Simulation summary

1. tetragonal Nb4N3 (I4/mmm, No. 139), solute Hf atoms, rich limits set by the pure elements or spontaneous vacancies, ignoring other compounds: optB86b-vdW on r2SCAN geometries (remark: the same calculation in r2SCAN missed its lab check) Nb-rich equilibrium activation enthalpy of diffusion via V_Nb, with its most stable site as the zero of energy 5.81 eV, equilibrium activation energy Q for diffusion via Nb vacancies in the N-rich limit, measured from its lowest-energy site 3.79 eV
2. hexagonal niobium disilicide (P6222, No. 180), solute W atoms, rich limits set by the pure elements or spontaneous vacancies, ignoring other compounds: optB86b-vdW on r2SCAN geometries (remark: the same calculation in r2SCAN missed its lab check) Nb-rich equilibrium activation enthalpy of diffusion via V_Nb, with its most stable site as the zero of energy 8.64 eV, equilibrium activation energy Q for diffusion via Nb vacancies in the Si-rich limit, measured from its lowest-energy site 7.04 eV
3. Nb2N (P-31m), dissolved Li, rich limits set by the pure elements or spontaneous vacancies, ignoring other compounds: RPBE on r2SCAN geometries (remark: the same calculation in r2SCAN missed its lab check) Nb-rich equilibrium activation enthalpy of diffusion via V_Nb, with its most stable site as the zero of energy 5.37 eV, equilibrium activation energy Q for diffusion via Nb vacancies in the N-rich limit, measured from its lowest-energy site 4.15 eV